| Crystal | Space group | Case | Functional | Result |
|---|---|---|---|---|
| CsKSb₂SSe₃ | P1 | - | DFT (PBEsol) | lowest optical phonon at the zone centre (negative if imaginary) 22.89 cm⁻¹; mean electronic relative permittivity 5.841; long-wavelength refractive index (mean over directions) 2.417 |
| K4HClBr2 | P2/m | - | DFT (r2SCAN) | lowest optical phonon at the zone centre (negative if imaginary) 46.94 cm⁻¹; mean electronic relative permittivity 2.430; long-wavelength refractive index (mean over directions) 1.559 |
| In₅PSb₄ | I-4 | - | PET-OMat-S+D3(BJ) (machine-learned potential) | lowest optical phonon at the zone centre (negative if imaginary) 44.90 cm⁻¹; mean lattice thermal conductivity at 300 K 7.234 W/(m K); lattice thermal conductivity across the c axis at 300 K 7.478 W/(m K); lattice thermal conductivity along the c axis at 300 K 6.745 W/(m K); mean lattice thermal conductivity at 300 K with a single isotope of each element 7.259 W/(m K) |
| ScMnNi₄ | F-43m | - | DFT (PBEsol) | lowest optical phonon at the zone centre (negative if imaginary) 102.3 cm⁻¹ |
| Sr2Ca2SbBiO | I4mm | -1% uniaxial strain along [001] | DFT (PBEsol) | lowest optical phonon at the zone centre (negative if imaginary) 63.68 cm⁻¹ |
| Zr₆PtIn | Pm-3 | - | hybrid DFT (HSE06) | lowest optical phonon at the zone centre (negative if imaginary) 85.89 cm⁻¹ |
| Na₃MnH₆ | R-3 | -3.6% biaxial strain in the (11-20) plane | CHGNet 0.3.0 (machine-learned potential) | lowest optical phonon at the zone centre (negative if imaginary) -166.8 cm⁻¹ |
| D022 TaAl₃ | - | - | BEEF-vdW | lowest optical phonon at the zone centre (negative if imaginary) 158.3 cm⁻¹ |
| Mg₃Te₂S | Cc | at 0.5 GPa | DFT (r2SCAN) | lowest optical phonon at the zone centre (negative if imaginary) 46.39 cm⁻¹; mean electronic relative permittivity 4.707; long-wavelength refractive index (mean over directions) 2.170 |
| FeRhPt4 | Amm2 | on the lattice of FeRhNi4 | DFT (PBEsol) | lowest optical phonon at the zone centre (negative if imaginary) 143.3 cm⁻¹ |
| TiCoGe | P-62m | +1.2% biaxial strain in the (0001) plane | DFT (PBEsol) | lowest optical phonon at the zone centre (negative if imaginary) -36.69 cm⁻¹ |
| Ag₂AuTlTiSe₄ | P-42m | - | DFT (PBEsol) | lowest optical phonon at the zone centre (negative if imaginary) 28.28 cm⁻¹; mean electronic relative permittivity 8.182; long-wavelength refractive index (mean over directions) 2.860 |